crystal	symmetry	system	functional	remark	mh* (harmonic average over directions) [m_0]
platinum ditelluride	-	freestanding sheet	PBE+SOC	-	0.377
BaAl2SnO6	R32	-	PBE+U	-	1.090
Y2SrTiO6	R32	-	PBEsol+U	doubtful	2.060
Pb3ZrSn2O9	Pmm2	+1% biaxial strain in the (001) plane, other dimensions held	r2SCAN meta-GGA	doubtful	1.740